Computed values

## Ni2Al5 (R-3m)
DFT-PBEsol results
density of states N(E) averaged over approximately E$_F$ ± 0.4 eV: 0.410 states/eV per atom

## W3TaS7Se (P3m1), P substituting for S (site 5 of 7), 14.3% P
DFT (r2SCAN) results
density of states N(E) averaged over approximately E$_F$ ± 0.4 eV: 0.254 states/eV per atom

## rhombohedral InGaTe$_2$ (No. 166)
DFT-PBE results
density of states N(E) averaged over approximately E$_F$ ± 0.4 eV: 0.434 states/eV per atom

## L10 NiCu, platinum at the nickel position, 12.5% Pt-doped
r2SCAN+SOC results
remark: doubtful: the average over energy may be far from the value at the Fermi level itself, and can even change the other way
density of states N(E) averaged over approximately E$_F$ ± 0.4 eV: 0.985 states/eV per atom

## ordered Hf₃TaTe₀.₅S₀.₅Se₇, two-dimensional crystal
revPBE results
remark: doubtful
density of states N(E) averaged over approximately E$_F$ ± 0.4 eV: 0.309 states/eV per atom

## trigonal Ti$_3$W$_3$Al$_2$C$_4$ (No. 164), niobium at the titanium position (3-fold site), 1/12 substitution
DFT (r2SCAN) results
density of states N(E) averaged over approximately E$_F$ ± 0.4 eV: 0.338 states/eV per atom

## tetragonal IrCoCuAl$_3$ (No. 99)
DFT (r2SCAN) results
density of states N(E) averaged over approximately E$_F$ ± 0.4 eV: 0.229 states/eV per atom
spin polarisation near the Fermi level: 1.98 %
largest local spin magnetic moment μ$_{spin}$: 0.749 μB

## orthorhombic ScTaPt$_2$Ga$_2$ (No. 26), neutral platinum vacancy defect (4-fold site), 24 atoms/cell
LAK results
density of states N(E) averaged over approximately E$_F$ ± 0.4 eV: 0.504 states/eV per atom

## Hf2ZrCN2 (P-3m1), neutral O interstitial, 24-atom cell
DFT (r2SCAN) results
density of states N(E) averaged over approximately E$_F$ ± 0.4 eV: 0.183 states/eV per atom

## tetragonal RuCuAl$_4$ (No. 97), neutral antisite copper on the ruthenium sublattice, 24 atoms/cell
DFT-PBEsol results
density of states N(E) averaged over approximately E$_F$ ± 0.4 eV: 0.463 states/eV per atom

## orthorhombic TiGeSi (No. 22), zinc at the silicon position, 1/12 substitution
DFT (r2SCAN) results
density of states N(E) averaged over approximately E$_F$ ± 0.4 eV: 0.394 states/eV per atom

## cubic Li$_2$LaAl (No. 225)
DFT (r2SCAN) results
density of states N(E) averaged over approximately E$_F$ ± 0.4 eV: 0.355 states/eV per atom